Computed values

BaCaZnSn [F-43m]; r2SCAN; volume 31.8 A^3/atom
ZrWTiN2 [Cc]; PBEsol (remark: without LO-TO splitting); maximum zone-center phonon frequency (no LO-TO splitting) 635 cm-1
GaAlS3 [Cmc2_1]; rVV10; compression modulus 45 GPa
Mg3GeSe4 [I-42m]; r2SCAN; a-axis length 6.046 Å; c 12.08 Å; density 3.471 g/cm³; mean nearest-neighbor separation 2.596 Å
Ti2NbGa [Fm-3m]; HSE06 (remark: doubtful: it includes the strain energy of another functional's geometry); formation energy from the elements -0.26 eV/atom
Sc2AlN [P6_3/mmc]; r2SCAN; room-temperature resistivity 34.8 micro-ohm cm
LaFeCoP2 [I-4m2]; PBEsol; lowest optical phonon frequency at Γ (imaginary shown as negative) 124.4 cm-1
Al4In3Ga [P4/mmm]; r2SCAN; electronic density of states near the Fermi level (within about 0.2 eV) 0.416 states/eV per atom
Zr2SiN [R-3m]; r2SCAN; density 5.945 g/cm³; mean nearest-neighbor separation 2.411 Å; a-axis length 3.300 Å; c 19.95 Å; average Si-site bond length (12 nearest neighbors) 3.062 Å
CsBrF2 [R-3m], (0001) in-plane biaxial strain of +0.75%; PBEsol; strain-induced change in total energy 0.202 meV atom⁻¹; mean in-plane stress σ∥ (positive = tensile) 0.184 GPa
chalcopyrite AuInTe2; r2SCAN; formation energy from the elements -0.30 eV/atom
La2Ag3In [Cm]; PBEsol; electronic density of states near the Fermi level (within about 0.2 eV) 0.716 states/eV per atom; arithmetic mean of the Voigt and Reuss shear moduli 18.28 GPa; modulus of elasticity (Hill average) 50.13 GPa; orientationally averaged unscreened plasma frequency 2.883 eV; product of resistivity and electron mean free path, averaged over directions 22.73 10⁻¹⁶ Ω m²; Poisson's ratio (Voigt–Reuss–Hill average) 0.371
As2TeSeCl2 [P-1]; MN12-SX; calculated energy band gap 1.38 eV
LaCu2Ga [R-3m]; MACE-MPA-0 (machine-learned potential); volume 19.9 A^3/atom
BCT-ZnO; HISS+SOC; calculated energy band gap 3.40 eV [lab value: ZnO (phase not stated): band gap 3.44 eV (direct, extrapolated to 0 K)]
SrGe2Br5Cl [Cm]; r2SCAN+rVV10; formation energy from the elements -1.37 eV/atom
BaSrZnSb2 [Cmc2_1]; PET-OMat-S (machine-learned potential) (remark: without LO-TO splitting); maximum zone-center phonon frequency (no LO-TO splitting) 147 cm-1
TiRhAs [F-43m]; r2SCAN; elastic modulus C44 75.91 GPa; Poisson's ratio (Voigt–Reuss–Hill average) 0.341; isotropic aggregate VP 5.805 km s⁻¹; transverse acoustic velocity vT in polycrystalline form 2.851 km s⁻¹; Debye temperature (elastic) 372.4 K
rock-salt BaSe; r2SCAN; highest phonon frequency at q = 0 for the cell used in the calculation 106.7 cm-1
BClBrI [P2_1/m]; LDA; lowest optical phonon frequency at Γ (imaginary shown as negative) 25.43 cm-1
Mg3Y2Hf [P4/mmm]; HSE06; electronic density of states near the Fermi level (within about 0.2 eV) 0.608 states/eV per atom; arithmetic mean of the Voigt and Reuss shear moduli 35.48 GPa; modulus of elasticity (Hill average) 87.08 GPa; elastic modulus C11 79.35 GPa; elastic modulus C12 37.85 GPa; elastic modulus C13 43.46 GPa
In4NPAs2 [R3m], under uniaxial strain of +2% in the [1-100] direction, other dimensions fixed; SevenNet-0 (machine-learned potential); lowest optical phonon frequency at Γ (imaginary shown as negative) 26.99 cm-1
CaTiIr [P4/nmm]; PBEsol; electronic density of states near the Fermi level (within about 0.2 eV) 1.215 states/eV per atom; arithmetic mean of the Voigt and Reuss shear moduli 20.16 GPa; modulus of elasticity (Hill average) 55.40 GPa; elastic modulus C11 116.7 GPa; elastic modulus C12 79.27 GPa; elastic modulus C13 59.62 GPa
LaSeO [I4/mmm]; PBEsol (remark: doubtful); relative permittivity εr (electronic contribution, averaged over directions) 6.289; κl,avg (300 K) 7.975 W/(m K); κL (⊥ c, 300 K) 10.27 W/(m K); lattice thermal conductivity parallel to c (300 K) 3.383 W/(m K); direction-averaged lattice contribution to the thermal conductivity at room temperature with every element isotopically pure 8.125 W/(m K); static refractive index n(0) averaged over directions 2.508